* adsorbate-free TiN(100) versus a-Si3N4 with coverages of 4.3 NH2 nm⁻² and 4.3 NH nm⁻², initial uptake of bis(ethylcyclopentadienyl)ruthenium after the inhibitor butyltrihydroxysilane (100 Pa; a layer with a one-molecule gap in each cell wherever it stays), precursor at 10 Pa: transition-state theory on r2SCAN+rVV10 (no better than guessing on published processes) (remark: this method missed its lab check on sticking probabilities; first steps on ideal surfaces, not a film's selectivity; one patch of a glass that a learned potential made; the limits are for a further step that takes 1 s or no time; the slab has a lower form; this approach missed its lab check on selectivity; uptake on Si3N4 may be too high; uptake on TiN(100) may be too low) lower limit of log10 of the uptake rate on TiN(100) over that on Si3N4 at 150 °C -51.8, upper bound on log10(r_TiN(100)/r_Si3N4) at 150 °C -49.2